Simulation summary

Calculations on the reaction Ir(EtCp)(chd)* → Ir(EtCp)* + chd* on Ir(111) (chd: 1,3-cyclohexadiene) with harmonic transition-state theory on RPBE//rev-vdW-DF2 (remark: the path may rise further; only an estimate, as no saddle converged; the reactant is unbound in this method, so this means little) yield a decadic logarithm of the forward rate coefficient in s⁻¹ at 200 °C of 4.4, a decadic logarithm of the forward rate coefficient in s⁻¹ at 300 °C of 5.9 and a decadic logarithm of the forward rate coefficient in s⁻¹ at 400 °C of 7.0.
Calculations on a surface W atom (bonded to 10 W, and to F of the adsorbate; 0.1 Å above the adsorbate-free surface's top heavy atom; one of 4 alike) beside reacted F2 (split into 2 × F (on W)) on bare W(110) (coverage 0.88 per nm²) with r2SCAN on r2SCAN+rVV10 geometries (remark: other products may be lower) yield a Q_Bader of W (ground state) of 0.26 e and a QTAIM charge of W in the presence of the core hole, including the hole's charge of -0.29 e.
With GGA-PBEsol, we obtain for Ga-substituted wurtzite AlN (66.7% cation-site substitution) (stress-free, one quasi-random Ga32Al16N48 cell, single domain) (remark: not checked against measurements) an elastic modulus C11 of 354 GPa, an elastic modulus C12 of 131 GPa, an elastic modulus C13 of 96 GPa, an elastic modulus C33 of 381 GPa and an elastic modulus C44 of 96 GPa.
With RPA@PBEsol//r2SCAN+rVV10, we obtain for the reaction HF(g) → HF(surface, split or whole) on hydroxylated (0001) surface of α-quartz SiO₂, initially with 9.7 geminal silanol groups nm⁻², after adsorbing 4.2 HF nm⁻² (1.44 nm² cell) (remark: not checked against measurements; a rebuilt layer, which a real surface needn't reach) an avg. reaction energy, zero to current coverage of -0.64 eV.
Calculations on the conversion of Zn(C₂H₅)* + H* to Zn* + C₂H₆* over the rhodium (111) surface with RPBE//rev-vdW-DF2 (remark: this method puts whole depositions too far uphill) yield a reaction energy at infinite separation of the adsorbed species of 0.02 eV.
With r2SCAN+rVV10, we obtain for the reaction O-H* + O-WF5* → (O)2WF4* + HF (later ligand exchange; following O-H* + WF6 → O-WF5* + HF; the grafted W is bonded to one O of the surface) on hydroxylated α-Al₂O₃(0001) with 15.3 bridging OH/nm² (1.37 nm² cell) (remark: this method missed its lab check on barriers) an activation barrier of 1.21 eV and a reverse barrier from the adsorbed products of 1.57 eV.
Calculations on a shorted capacitor of polar (Pca21) Hf0.5Zr0.5O2 (001) between Ti-ended TiN(111) electrodes (8 cation planes thick, ordered alloy, rock-salt TiN strained to fit the film, abrupt single-domain model, polarization counted from cubic fluorite, with 1 O added for each outermost cation at its top interface, at the top electrode) with r2SCAN+rVV10 (remark: this method missed its lab check; a band edge is near the Fermi level in r2SCAN+rVV10, so carriers may spill into the film; includes any change in the interface's bonding) yield an n-type Schottky barrier for P away from the electrode relative to P toward it of 1.19 eV, a thick-film-scaled ΔΦB for electrons (P away from electrode − P toward electrode) of 1.47 eV and an eff. screening length of 0.119 Å.
With RPBE ΔSCF on r2SCAN+rVV10 geometries, we obtain for a C atom (in C8H10O2Ru; bonded to 3 H and C; one of 2 alike) of the adsorbed product of the step Ru(dmbd)(CO)3 → Ru(dmbd)(CO)2* + CO* (dmbd = 2,3-dimethylbutadiene) on bare Al(111) (coverage 0.91 per nm²) (remark: not checked against measurements; the product may have lower forms) a core-level C 1s binding-energy shift (relative to C bonded to 3 H and C in gaseous Ru(dmbd)(CO)3, after adding the adsorbate-free surface's work function) of -1.74 eV.
Calculations on the silver interstitial (Agᵢ) in romarchite (stannous oxide) with HSE yield a dNN(Ag–Sn) at q = +1 of 2.55 Å.
With r2SCAN+rVV10, we obtain for aniline adsorbed on Ru(0001), with a quarter layer of O in hcp hollows (2×2) (1.01 nm² cell) a Δμ per cell on adsorption (positive for positive end outward) of 0.51 e Å, a work function change upon adsorption of -0.92 eV, an adsorption-energy ZPE correction of 0.07 eV and an entropy change upon adsorption within the harmonic approximation, T = 250 °C, p = 1 bar of -187 J/(mol K).
With HSE06 on r2SCAN+rVV10 geometries, we obtain for La-substituted wurtzite GaN (33.3% cation-site substitution) ((0001) film at +1% biaxial strain, one quasi-random Ga32La16N48 cell, lowest unconstrained path found for polarization reversal in 48 formula units) a calculated E_gap (at the transition state) of 2.31 eV.
Calculations on the third transition state in the aqueous cleavage of the Si-P bond of SiH2(OH)-PH2 (a cluster model of phosphorus-doped silicon) by OH⁻ (3 further explicit waters, etchant at 1 mol/L, associative path; at this point: H transfer) with B3LYP-D4/C-PCM yield a Si–P distance to the leaving group of 3.988 Å and a magnitude of the unstable-mode frequency of 1191 cm^-1.
With r2SCAN + Landauer transport, we obtain for the Σ3 (112) symmetric tilt grain boundary about the [11̄0] axis in CsCl-type RuAl, with an interstitial C (1.15 solute atoms per nm²) (remark: this method missed its lab check on pure metals' clean boundaries) an excess specific resistance relative to the clean boundary of 0.065 fΩ m², a resistance–area product (RA) of 0.720 fΩ m², an electron reflection coefficient R (mean) of 49.5 % and an area-normalized Landauer conductance of 0.6881 ×10¹⁵ S/m².
Calculations on the reaction MoO2Cl2 → MoO2Cl* + Cl* (dissociative adsorption) on bare InAs(110) (1.57 nm² cell) with r2SCAN+rVV10 yield a Bader net atomic charge on the reacting In atom, transition state of 0.97 e, a Bader net atomic charge on the reacting As atom, transition state of -0.79 e, a Bader net atomic charge on the reacting Mo atom, transition state of 2.21 e and a Bader net atomic charge on the reacting Cl atom, transition state of -0.65 e.
With r2SCAN+rVV10, we obtain for a free-standing (001) slab of monoclinic (P21/c) HfO₂ with 2 cation layers (in-plane lattice relaxed, with areas as cut, bare) (remark: not checked against measurements; the film left that phase as it relaxed, and what it became depends on the search) a lower principal in-plane strain from the bulk's lattice (positive if tensile) of -10.58 %, a higher principal in-plane strain from the bulk's lattice (positive if tensile) of 7.72 % and an energy gained by relaxing the in-plane lattice of 917.2 meV per cation.
With DD-r2SCAN, we obtain for C on O's site in β-Ga2O3 (C2/m) (on the O site with 3 Ga neighbours at a mean 1.91 Å, net spin 0 μB at charge +4 and 1 μB at charge +3, in a metastable form at charge +4) (remark: it has rearranged away from the named sites; one charge is never the lowest (negative U); an unsure charge correction; such values missed their lab check) a Franck–Condon energy EFC in final charge state +4, from the ground-state geometry of initial charge state +3 of 1.67 eV, a Huang–Rhys factor on the q = +4 potential energy surface, starting from the q = +3 structure of 43, an effective vibrational quantum ħΩ at charge +4 along the generalized coordinate Q between charge states +4 and +3 of 35 meV, a Franck–Condon energy EFC in final charge state +3, from the ground-state geometry of initial charge state +4 of 1.59 eV, a Huang–Rhys factor on the q = +3 potential energy surface, starting from the q = +4 structure of 38 and an effective vibrational quantum ħΩ at charge +3 along the generalized coordinate Q between charge states +4 and +3 of 37 meV.
Calculations on the band of the bend of SiH bonded to three Si (the higher in wavenumber of 2 such; 2 modes per cell) at the reacting site after the step Si2H6(g) → SiH3* + SiH3* (at two bonded surface atoms (bare Ge and bare Ge)) on otherwise H-covered Si(110) (1.3 nm² cell) with rev-vdW-DF2 (remark: the product may have lower forms) yield an intensity-weighted mean harmonic frequency of 631 cm^-1.
Calculations on cleavage on the (110) plane of Pt (Fm-3m) (cut between atomic planes 1.39 Å apart) with r²SCAN (remark: not checked against measurements; a lower, probably false magnetic state was set aside) yield a relaxed work of separation W_sep in the 1×1 surface cell (both surfaces combined) of 4.19 J/m2, an unrelaxed cleavage energy (total for both faces) of 4.51 J/m2, a maximum traction under rigid separation of 27.7 GPa, a displacement jump at peak traction of 0.6 Å and a rigid W_sep per broken bond of 0.52 eV.
Calculations on dichlorobis(cyclopentadienyl)hafnium adsorbed on a full inhibitor layer of acetic acid (bound by AcOH + NH2* → C2H3O2* + NH3; 4.3 per nm²), less one molecule per cell, on amorphous Si₃N₄ with 4.3×10¹⁴ cm⁻² NH₂ and 4.3×10¹⁴ cm⁻² NH (1.16 nm² cell, gas at 10 Pa) with transition-state theory on r2SCAN+rVV10 (remark: not checked against measurements; one patch of a glass that a learned potential made; the slab has a lower form; with estimated vibrations) yield a log10 of the equilibrium fractional coverage of the molecular (non-dissociated) precursor state at 250 °C, ignoring its reactions of -4.5.
With r2SCAN+rVV10, we obtain for a parallel bilayer of GaSe-type AlS on H-MoTe2 in AbA AbbA stacking (sites lettered from the bottom, anions in capitals, strained to a common lattice) (remark: not checked against measurements) an energy relative to AbA BccB stacking of 65.42 meV per unit cell, an interlayer spacing d (between the facing atomic planes) of 4.053 Å and an out-of-plane potential difference (top minus bottom, in vacuum) of 38.1 mV.
With optB88-vdW//rev-vdW-DF2, we obtain for NH₂(a) → NH(a) + H(a) on CoAl(110)-Al/Co (remark: the same calculation in rev-vdW-DF2 missed its lab check) a barrier height from the adsorbed reactant to the transition state of 0.57 eV.
Calculations on cleavage through a sheet of Sb on Cu sites in the (111) plane of copper (Fm3̄m) (4.52 Sb per nm² or 1 per 4 primitive cells of the plane, neutral cell, cut between atomic planes 2.06 Å apart, with Sb on the relaxed surface after cleaving) with r²SCAN yield a work function (of the face with Sb) of 4.53 eV.
Calculations on dissociative electron attachment to gas-phase SnH₃(NH₂) forming NH₂⁻ and SnH₃ with PBE0-D3(BJ)//ωB97X-D3(BJ) (remark: not checked against measurements) yield a reaction threshold energy from thermochemistry at 0 K of 2.48 eV.
With r2SCAN molecular dynamics, we obtain for the recoil ejection of F from the surface of TiN (100) (bare starting surface, added fluorine coverage 2.8 nm⁻²) (kick along the outward normal to the F atom, which has 1 F-Ti bond to the surface and is outermost, 0.71 nm² cell at 0 K) (remark: not checked against measurements; the fragment may still share charge with the slab where its flight was stopped) an outward kinetic energy of escaped fluorine (estimated, 6.479 eV recoil) of 0.28 eV.
With r2SCAN+rVV10, we obtain for Ag/1H-WSe₂ free-standing monolayer with two adjacent top-face Se monovacancies (one Ag atom) (where it lands from below) (remark: this method missed its lab check) an out-of-plane position relative to the sheet centre plane of -3.61 Å.
With ωB97M-V/SMD//B3LYP-D4, we obtain for the aqueous cleavage of the Ge-Ge bond of Ge(OH)2-Ge on an edge of a ten-atom cage cut from germanium and capped with H, as on a (100) face (a cluster model of germanium) by HF (3 further explicit waters, etchant at 1 mol/L, associative path) (remark: this method missed its lab check) an electronic energy of the third intermediate relative to the separated reactants (with the bond broken and a new group on the center) of 64.0 kJ/mol, a ΔE_elec of hydrogen-transfer TS4 relative to infinitely separated reactants of 74.5 kJ/mol and an E_elec(PC) rel. to isolated reactants of -49.0 kJ/mol.
Calculations on an O atom (bonded to 1 In and 3 Ga; 2.56 Å from the defect) at an O vacancy holding one H (charge +1; as H on metal; the missing O was bonded to 2 In and 2 Ga; nearest metals Ga at 1.8 Å, Ga at 2.2 Å, In at 2.3 Å, In at 2.7 Å and Ga at 3.5 Å) in a-In-Ga-O (cation ratio In:Ga = 1:2) with r²SCAN (remark: not checked against measurements; a learned potential made the glass; includes a lasting rearrangement of the glass; without the cell's charged background, about 0.2 eV higher per unit of positive charge; with the core hole its sign may differ) yield an initial-state contribution to the O 1s binding energy shift from the average over O atoms in the defect-free film of 0.62 eV and an initial-state O 1s core-level shift (CLS) from the same atom's binding energy in the pristine structure of 0.44 eV.
Calculations on an In atom (bonded to 6 O; 2.30 Å from the defect) at interstitial H (charge -1; as a hydroxyl; nearest metals In at 2.3 Å, Zn at 2.4 Å, Zn at 2.6 Å, In at 2.7 Å and Zn at 2.7 Å) in a-In-Zn-O (cation ratio In:Zn = 1:3) with LAK on r2SCAN geometries (remark: such values missed their lab check, which had only other elements; a learned potential made the glass; it may ionize in a larger cell; metals trap two of the electrons, and in HSE06 such forms are almost never as stable as charge +1) yield a quadrupole coupling constant C_Q of ¹¹⁵In of -84 MHz.
Calculations on the reaction MoH2Cp2* → MoH2(Cp)* + (Cp)* on Mo(110) precovered with 1.1 (Cp) per nm² (1.75 nm² cell) with r2SCAN+rVV10//rev-vdW-DF2 (remark: the same calculation in rev-vdW-DF2 missed its lab check on clean surfaces' barriers; it may split as it lands; the barrier may be far too high, as the path may not begin at the reactant's lowest pose) yield a barrier height from the adsorbed reactant to the transition state of 0.46 eV.
Calculations on the gas-phase dissociative ionization e⁻ + Zn(OH)(hfac) → Zn(hfac) + OH⁺ + 2 e⁻ (hfac: hexafluoroacetylacetonato) with ωB97M-V//ωB97X-D3(BJ) (remark: not checked against measurements) yield a reaction threshold energy from thermochemistry at 0 K of 17.08 eV.
With r2SCAN + T-matrix and Boltzmann transport, we obtain for chromium on the gallium site (Cr_Ga) in indium gallium zinc oxide (R3m) (ordered model, charge +1, 2 unpaired electrons, no free-carrier scattering, 1e20 defects/cm³) (remark: this method missed its lab check on dopants that give free carriers; the defect's scattering is probably a little low; leaves out scattering by the defect's spin or reorientation; the real, disordered material conducts heat much less well) a mean inverse phonon lifetime at 0.5 THz from defect-induced force-constant changes alone of 0.0047 ns⁻¹, a mean inverse phonon lifetime at 1 THz from defect-induced force-constant changes alone of 0.061 ns⁻¹, a mean inverse phonon lifetime at 1.5 THz from defect-induced force-constant changes alone of 0.29 ns⁻¹, a mean inverse phonon lifetime at 2 THz from defect-induced force-constant changes alone of 1.1 ns⁻¹, a mean inverse phonon lifetime at 3 THz from defect-induced force-constant changes alone of 19 ns⁻¹ and a mean inverse phonon lifetime at 4 THz from defect-induced force-constant changes alone of 17 ns⁻¹.
Calculations on loss of one Si atom from adsorbed SiCHCH₂ to the surface, forming CH₂CH* and Si*, on Al-terminated CuAl₂(001) (θ phase) with harmonic transition-state theory on RPBE//rev-vdW-DF2 (remark: the surface itself rearranges) yield a decadic logarithm of the forward rate coefficient in s⁻¹ at 200 °C of 7.0, a decadic logarithm of the forward rate coefficient in s⁻¹ at 300 °C of 8.2, a decadic logarithm of the forward rate coefficient in s⁻¹ at 400 °C of 9.0 and a log10 of the site-normalized backward rate constant in s⁻¹ at unit coverages, 300 °C of 0.1.